HZO (#7), (C_O + H_i) complex, O site, CN = 2 Hf + 2 Zr, ⟨d⟩ = 2.19 Å, M = 1 μB (q = 0) and 0 μB (q = -1), metastable geometry for q = 0
functional: HISS
remark: one charge is never the lowest (negative U); such values missed their lab check
vertical emission energy for radiative electron capture at charge state 0: 2.20 eV
E_abs for electron photoemission to the conduction band from q = -1 (vertical): 4.48 eV

α-cristobalite SiO2(101) slab bearing 4.9 single silanols (≡Si-OH) per square nanometer of surface, band of the Hf-Cl stretch of Cl bonded to Hf (mixed with the skeletal bend at Ge bonded to four O; the lower in wavenumber of 2 such; one mode per cell) at the reacting site after the step Ge-O-H* + HfCl4 → Ge-O-HfCl3* + HCl (earlier: GeCl4 binds at O-H and loses Cl as HCl, then H2O replaces the grafted group's Cl with OH, releasing HCl (three times)), cell area 1.6 nm²
functional: DFT (PBEsol)
remark: such values missed their lab check in r2SCAN+rVV10; the product may have lower forms; less sure, as it couples to atoms that were held
harmonic wavenumber: 308 cm-1

hydroxylated (-111) surface of monoclinic HfO2 with 2.3 terminal OH/nm² and 2.3 bridging OH/nm², band of the O-H stretch of hydrogen-bonded OH bonded to two Hf (the lower in wavenumber of 2 such; one mode per cell) at the reacting site before the step O-H* + O-MoO2Cl* → (O)2MoO2* + HCl (earlier: MoO2Cl2 binds at O-H and loses Cl as HCl), cell area 1.3 nm²
functional: r2SCAN+rVV10
remark: such values missed their lab check in r2SCAN+rVV10; other bonds also changed, which the equation doesn't show
harmonic wavenumber: 3250 cm-1
harmonic wavenumber after deuteration (H → D): 2369 cm-1

amorphous InGaZnO_x (In/Ga/Zn molar ratio 2/3/1), O atom (bonded to 3 Ga at 1.81 to 1.90 Å), sample 6, generated by quenching, no defect introduced
functional: r2SCAN meta-GGA
remark: such values missed their lab check; a learned potential made the glass
C_Q (e²qQ/h) of ¹⁷O: 6.05 MHz
EFG tensor asymmetry: 0.25

wurtzite aluminum nitride, (Ca_Al + V_N) complex, total spin moment of 0 μB in the 0 charge state and 1 μB in the -1 charge state
functional: r2SCAN meta-GGA
remark: this method missed its lab check
(0/-1) CTL above the VBM: 3.99 eV
(0/-1) CTL below the CBM: 0.91 eV

molybdenum disilicide (#139), cleavage along a (001) plane doped with B at Si sites, C11b structure, 2.44 B per nm² or 1 per 4 primitive cells of the plane, charge-neutral cell, cleaved between atomic planes 1.33 Å apart, Si-terminated on both sides
functional: r2SCAN meta-GGA
remark: not checked against measurements
rigid ΔW_sep per B atom (doped minus pure crystal): 0.00 eV
peak tensile stress in unrelaxed cleavage: 35.5 GPa
relative change in maximum cleavage stress compared with the pristine crystal: 0.5 %

amorphous Ru80P20 with one Ru atom replaced by Pt, sample mean, one value per site
functional: RPBE on r2SCAN geometries
remark: not checked against measurements; a learned potential made the glass
ΔE_sub, reference: bulk Pt, bulk Ru: -0.15 eV

N_O substitutional defect near the Al2O3/GaN(0001) interface, interface 2, GaN (000-1) (N face)/amorphous Al2O3, d = 1.1 Å into the Al2O3, site bonded to 3 Al atoms
functional: r2SCAN meta-GGA
remark: one site in one model; one charge is only metastable; the same calculation in HSE06 missed its lab check
+1/0 CTL relative to the GaN VBM: -0.13 eV

amorphous oxide of In and Ga in the atomic ratio 1:2, Ga atom (bonded to 5 O at 1.91 to 2.03 Å), sample 3, generated by quenching, no defect introduced
functional: r2SCAN meta-GGA
remark: such values missed their lab check; a learned potential made the glass
⁷¹Ga quadrupole coupling C_Q (eQV_zz/h): 15.5 MHz
EFG tensor asymmetry: 0.30

titanium diboride (#191), C_i defect, preferred site, C with 2 neighboring B, host B displaced from regular lattice positions
functional: r2SCAN meta-GGA
remark: rough, from a coarse k-mesh
defect relaxation volume: 12.8 Å³

wurtzite gallium(III) nitride, (P_N + V_Ga) complex, total spin moment of 0 μB in the -1 charge state and 1 μB in the -2 charge state
functional: r2SCAN meta-GGA
remark: the same atoms are lower as another defect; this method missed its lab check
(-1/-2) CTL above the VBM: 1.77 eV
(-1/-2) CTL below the CBM: 0.60 eV

diplatinum silicide (#139), sheared along [11-1] on (011), cell otherwise free to relax
functional: r2SCAN meta-GGA
separation of the neighboring platinum atoms pulled apart most when sheared to 0% strain: 2.788 Å
separation of the neighboring platinum atoms pulled apart most when sheared to 1.4% strain: 2.802 Å
separation of the neighboring platinum atoms pulled apart most when sheared to 2.4% strain: 2.813 Å
separation of the neighboring platinum atoms pulled apart most when sheared to 3% strain: 2.819 Å
separation of the neighboring platinum atoms pulled apart most when sheared to 3.5% strain: 2.824 Å
separation of the neighboring platinum atoms pulled apart most when sheared to 4.4% strain: 2.834 Å

niobium metal (#229), B at a vacancy trap site
functional: RPBE on rescaled r2SCAN geometries
remark: not checked against measurements
log₁₀ c_v for 50% B trapping at 100 °C (c_v in vacancies per host atom): -18.7
log₁₀ c_v for 50% B trapping at 400 °C (c_v in vacancies per host atom): -11.2
log₁₀ c_v for 50% B trapping at 800 °C (c_v in vacancies per host atom): -7.8

α-aluminum oxide (#167), (C_O + Si_Al) complex, charge +1, spin 1, about C1 symmetry, nucleus: Al with 5 O at 1.84 to 1.98 Å and 1 C at 2.00 Å, 2.0 Å from the atom with the most spin
functional: PBEsol on HSE06 geometries
²⁷Al quadrupolar coupling constant: -5.32 MHz
∫(ρ↑ − ρ↓) dV over the atom's Voronoi cell: 0.047 electrons

platinum silicide (#62), mode I cleavage on (001), MnP-type cell with c > a > b, cleaved at a 0.98 Å layer spacing, leaving Si atoms topmost on each face
functional: r2SCAN meta-GGA
remark: in r2SCAN the structure is unstable, or nearly so, even before it's strained
energy per unit area to pull the two half-crystals rigidly apart by 0.15 Å: 0.128 J m⁻²
energy per unit area to pull the two half-crystals rigidly apart by 0.3 Å: 0.429 J m⁻²
energy per unit area to pull the two half-crystals rigidly apart by 0.45 Å: 0.807 J m⁻²
energy per unit area to pull the two half-crystals rigidly apart by 0.52 Å: 0.992 J m⁻²
energy per unit area to pull the two half-crystals rigidly apart by 0.6 Å: 1.203 J m⁻²
energy per unit area to pull the two half-crystals rigidly apart by 0.8 Å: 1.703 J m⁻²

a-SiOCN (11 at.% H, Si40O40N18C10H14 supercell), reaction Si-O + CH3OH → Si-OCH3 + H-O of one molecule with one Si-O bond, single typical site: bond length 1.6 Å, Si under attack with 3 O and 1 C neighbors, departing O with 2 Si neighbors and a bond angle of 120°
functional: r2SCAN+rVV10
remark: the glass is a bond-switching model
ΔZPE of the pre-reaction complex (vs. free molecule + bare glass): 0.05 eV

amorphous InGaZnO_x (In/Ga/Zn molar ratio 1/1/4), metal with the most spin at an O vacancy holding one H (charge 0; with one electron trapped on metals)
functional: HSE06 on r2SCAN geometries
remark: not checked against measurements; a learned potential made the glass; this method's Ga and In couplings were 30 to 70% too small in two measured radicals; the isotropic part lacks core polarization; such forms are almost never the stable ones; some sites may ionize in a larger cell; some sites have a separate and much higher structure than the next lower charge's
¹¹⁵In A_iso, averaged over the 4 sites where that atom is In: 5262 MHz
minimum isotropic ¹¹⁵In hyperfine coupling constant among 4 sites where that atom is In: 2503 MHz
¹¹⁵In isotropic hyperfine parameter a_iso (upper end of the range over 4 sites where that metal is In): 7294 MHz
scatter (1σ) of the isotropic ¹¹⁵In hyperfine coupling over 4 sites where that is In: 2073 MHz
⟨A_iso(⁶⁹Ga)⟩ over 5 sites where that is Ga: 1879 MHz
minimum Fermi contact coupling A_iso of ⁶⁹Ga over the 5 sites where that is Ga: 1277 MHz

4H-silicon carbide, As_i defect, 4H polytype, charge state +5
functional: PBEsol (partly with r2SCAN force constants) + T-matrix
remark: not checked against measurements; the defect's scattering is probably a little low; a charged defect's resonance can depend on the cell's size; from a small supercell, whose images affect the defect strongly
lowest phonon resonance frequency (sharp or broad resonance) in the scattering phase shifts: 6.3 THz

pristine Mo(110), band of the symmetric stretch of H bonded to Mo and Si (mixed with the antisymmetric stretch of H bonded to Mo and Si; 2 modes per cell) at the reacting site before the step SiH2Cl* → SiH2* + Cl* (earlier: SiH2Cl2 dissociates at its bond to Cl), cell area 1.1 nm²
functional: rev-vdW-DF2
remark: such values missed their lab check in r2SCAN+rVV10
intensity-weighted mean harmonic frequency: 1484 cm-1

amorphous Ga2O3, Ga atom (neighbours O at 1.89, 1.90, 1.91, 1.92 and 1.99 Å; nearest metal Ga at 2.76 Å; 4.85 Å from the defect) at an O vacancy holding one H (charge 0; as H on metal; the missing O was bonded to 3 Ga; nearest metals Ga at 2.0 Å, Ga at 2.1 Å, Ga at 2.1 Å, Ga at 3.0 Å and Ga at 3.2 Å)
functional: LAK on r2SCAN geometries
remark: a learned potential made the glass; this form is never the stable one in HSE06
s-projected atomic spin population (PAW sphere): 0.001 electrons
p-projected spin density integrated over the atomic PAW sphere: 0.002 electrons
atomic d spin population ρ_d within the PAW radius: 0.005 electrons

reaction Ru(PhEt)(chd)* → Ru(chd)* + PhEt* on Ru(0001) precovered with 7.5 CO per nm², 1.59 nm² cell, PhEt: ethylbenzene, chd: 1,3-cyclohexadiene
functional: r2SCAN+rVV10//rev-vdW-DF2
remark: the same calculation in rev-vdW-DF2 missed its lab check on clean surfaces' barriers; the clean surface's value is doubtful; DFT didn't follow the whole path; the saddle is mainly another motion than the bond's breaking
ΔE_TS relative to the clean surface (gas-phase reference for both): -0.27 eV

single interstitial Mg atom in a-ZrSiO4, in charge state +2, mean value across supercells
functional: r2SCAN meta-GGA
remark: a learned potential made the glass
Bader charge of magnesium (Mg) at the beginning of the diffusion hop: 1.77 e
M_tot (initial state of migration): 0.0 μB
shortest interatomic distance to Mg in the initial state of migration: 1.94 Å
glass strain energy at the initial minimum of the migration path: 2.60 eV

amorphous InGaZnO_x (In/Ga/Zn molar ratio 2/1/1), O atom (bonded to 3 In and 1 Ga at 1.89 to 2.62 Å), sample 8, generated by quenching, no defect introduced
functional: r2SCAN meta-GGA
remark: such values missed their lab check; a learned potential made the glass; the sign means little, as η is near 1
C_Q (e²qQ/h) of ¹⁷O: -3.90 MHz
EFG tensor asymmetry: 0.94

Ti(CH3)2Cp2 adsorbed on Si-terminated C54-TiSi2(111) precovered with 13.2 H per nm², surface cell area 1.82 nm²
functional: RPBE//rev-vdW-DF2
remark: the same calculation in rev-vdW-DF2 missed its lab check on clean surfaces; the surface itself rearranges; the layer rearranges into a lower form than its reference; the layer has a lower arrangement that the search missed; the search may have missed a lower arrangement of the layer; may include a further rebuilding of the surface
adsorbate binding energy (negative = attractive): 0.40 eV
coverage-induced change in adsorption energy from the clean surface (positive if weaker): 0.03 eV

gas-phase formation of Al(C2H5)2(PH2) and C2H6 from Al(C2H5)3 and PH3 by protonolysis
functional: ωB97X-D3(BJ)
molar reaction entropy Δ_rS at T = 298 K and p = 1 bar: 4.2 J/(mol K)
zero-point energy difference (products minus reactants): 10.4 kJ mol⁻¹

clean Si0.5Ge0.5(100)-p(2×2) with buckled dimers, F atom (bonded to Si of the surface; F-surface Si 1.61 Å) of reacted ClF3 (split into Cl (on Ge) and 3 × F (on Si)), surface coverage 0.82 nm⁻²
functional: HSE06 ΔSCF on r2SCAN+rVV10 geometries
remark: not checked against measurements; one random arrangement of the alloy; other products may be lower
F 1s CLS relative to gas-phase ClF3 (F bonded to Cl, averaged over 3 atoms): -3.39 eV

monoclinic zirconium dioxide, Mo_Zr defect, charge -1, spin 3/2, about C1 symmetry, nucleus: Mo with 6 O at 2.03 to 2.25 Å, part of the defect and with the most spin
functional: DD-PBE0 on HSE06 geometries
remark: not checked against measurements
⁹⁵Mo quadrupolar coupling constant C_Q: -1.14 MHz

regular network La-O bond near the interface of a-HfO2 with an a-La2O3 overlayer, 0.9 Å into the amorphous HfO2 from interface 1, total charge 0, reaction: La-O + H2 → La-H + H-O
functional: RPBE
remark: one path at one site in one model; the H2 is bound to the site; not checked against measurements
ΔE_IS vs. neutral site + H2(g): 1.63 eV
apparent reaction barrier measured from the isolated neutral site and gaseous H2: 2.08 eV
final-state energy relative to the isolated neutral site and gas-phase H2: 1.82 eV

amorphous InGaZnO_x (In/Ga/Zn molar ratio 1/3/2), Ga atom (neighbours O at 1.88, 1.90, 1.98, 1.99 and 2.08 Å; nearest metal Ga at 2.95 Å; 2.54 Å from the defect) at interstitial H (charge +1; as a hydroxyl; nearest metals Ga at 2.5 Å, Ga at 2.5 Å, Ga at 3.3 Å, Zn at 3.4 Å and Ga at 3.5 Å)
functional: HSE06 on r2SCAN geometries
remark: such values missed their lab check; a learned potential made the glass
⁷¹Ga quadrupole coupling C_Q (eQV_zz/h): -13.7 MHz
EFG tensor asymmetry: 0.60

a 6-atom Sb cluster on bare rutile TiO2(110), lowest form found, unreacted with the surface
functional: HSE06+D3(BJ)//r2SCAN+rVV10
remark: the same calculation in r2SCAN+rVV10 missed its lab check; the program warned about an electronic state; depends on the slab's thickness
cluster binding energy per atom vs. separated adatoms on the surface (positive = bound): 1.88 eV

cubic gallium(III) phosphide, Os_Ga defect, total spin moment of 2 μB in the -1 charge state and 3 μB in the -2 charge state
functional: HSE06 hybrid DFT
remark: the spin is unsure; such values missed their lab check
Franck–Condon energy E_FC in final charge state -1, from the ground-state geometry of initial charge state -2: 0.16 eV
Huang–Rhys factor S for relaxation in charge state -1 from the geometry of charge state -2: 8.2
1D effective phonon energy ħΩ, charge -1, -1/-2 CCD: 18 meV
Franck–Condon energy E_FC in final charge state -2, from the ground-state geometry of initial charge state -1: 0.15 eV
Huang–Rhys factor S for relaxation in charge state -2 from the geometry of charge state -1: 7.8
1D effective phonon energy ħΩ, charge -2, -1/-2 CCD: 17 meV

Ge4Se3S (P-1), Al on Ge's site, an ordered alloy, on the 2i site with 1 S + 2 Se neighbours at a mean 2.53 Å
functional: HSE06 hybrid DFT
remark: a charge may not be stable; not checked against measurements
zero-phonon line for hole capture in charge state -1: 0.73 eV
Franck–Condon shift for hole capture at charge -1: 0.45 eV
⟨ħω⟩ (h⁺ capture, initial q = -1): 16 meV
lower bound on the Huang–Rhys factor S for hole capture in charge state -1: 28.5
classical barrier ΔE_b for non-radiative hole capture in the -1 charge state: 0.04 eV